Computed values

WMo3Se8 (No. 187) was studied in r2SCAN+rVV10, where its elastic constant C11 equals 190 GPa, its elastic constant C12 equals 45.2 GPa, its elastic constant C13 equals 11.3 GPa, its elastic constant C33 equals 47.9 GPa and its elastic constant C44 equals 15.7 GPa.
PtC10N2H8Cl2F2 (No. 2) was studied in r2SCAN+rVV10, where its elastic constant C11 equals 18.0 GPa, its elastic constant C12 equals 7.9 GPa, its elastic constant C13 equals 6.8 GPa, its elastic constant C22 equals 25.1 GPa, its elastic constant C23 equals 16.5 GPa and its elastic constant C33 equals 38.7 GPa.
Y3Se2S (No. 71) was studied in r²SCAN, where its elastic constant C44 equals 24.6 GPa, its elastic constant C55 equals 88.5 GPa and its elastic constant C66 equals 23.7 GPa.
Within r²SCAN, SrLaAu2Ge2 (No. 44) is found to have an elastic constant C11 of 141 GPa, an elastic constant C12 of 58.8 GPa, an elastic constant C13 of 62.2 GPa, an elastic constant C22 of 67.2 GPa, an elastic constant C23 of 52.8 GPa and an elastic constant C33 of 143 GPa.
Sr2Pd3P3 (No. 71) was studied in r²SCAN, where its elastic constant C11 equals 168 GPa, its elastic constant C12 equals 63.2 GPa, its elastic constant C13 equals 81.0 GPa, its elastic constant C22 equals 139 GPa, its elastic constant C23 equals 63.2 GPa and its elastic constant C33 equals 183 GPa.
Within r²SCAN, TiW3B4 (Pmm2) is found to have an elastic constant C11 of 623 GPa, an elastic constant C12 of 194 GPa, an elastic constant C13 of 171 GPa, an elastic constant C22 of 548 GPa, an elastic constant C23 of 213 GPa and an elastic constant C33 of 605 GPa.
La2MgSnO6 (P21/c) was studied in r²SCAN, where its elastic constant C46 equals 3.0 GPa.
Sc6InSn (No. 123) was studied in r²SCAN, where its elastic constant C11 equals 103 GPa, its elastic constant C12 equals 50.6 GPa, its elastic constant C13 equals 48.5 GPa, its elastic constant C33 equals 106 GPa, its elastic constant C44 equals 55.0 GPa and its elastic constant C66 equals 54.6 GPa.
Within r²SCAN, Mn2Zn6Ge (No. 12) is found to have an elastic constant C44 of 55.0 GPa, an elastic constant C55 of 54.8 GPa, an elastic constant C66 of 51.9 GPa, an elastic constant C15 of 1.3 GPa, an elastic constant C25 of -0.6 GPa and an elastic constant C35 of 2.5 GPa.
C5H15NO6P2 (No. 2) was studied in r2SCAN+rVV10, where its elastic constant C45 equals 1.5 GPa, its elastic constant C46 equals -0.4 GPa and its elastic constant C56 equals 0.4 GPa.
Within r2SCAN+rVV10, TeSe2 (C2) is found to have an elastic constant C11 of 23.7 GPa, an elastic constant C12 of 10.5 GPa, an elastic constant C13 of 23.8 GPa, an elastic constant C22 of 27.3 GPa, an elastic constant C23 of 21.0 GPa and an elastic constant C33 of 79.8 GPa.
BiCuS (No. 1) was studied in r²SCAN, where its elastic constant C11 equals 117 GPa, its elastic constant C12 equals 11.7 GPa, its elastic constant C13 equals 31.7 GPa, its elastic constant C22 equals 68.0 GPa, its elastic constant C23 equals 14.2 GPa and its elastic constant C33 equals 54.1 GPa.
Within r²SCAN, Sc4GaAsTe2 (No. 10) is found to have an elastic constant C46 of 17.1 GPa.
Sr3AgSn3 (No. 12) was studied in r²SCAN, where its elastic constant C46 equals 2.1 GPa.
Within r²SCAN, Zr2N (No. 136) is found to have an elastic constant C11 of 228 GPa, an elastic constant C12 of 207 GPa, an elastic constant C13 of 102 GPa, an elastic constant C33 of 381 GPa, an elastic constant C44 of 127 GPa and an elastic constant C66 of 122 GPa.
Ti2TaW2Mo4 (No. 12) was studied in r²SCAN, where its elastic constant C11 equals 358 GPa, its elastic constant C12 equals 140 GPa, its elastic constant C13 equals 189 GPa, its elastic constant C22 equals 405 GPa, its elastic constant C23 equals 151 GPa and its elastic constant C33 equals 322 GPa.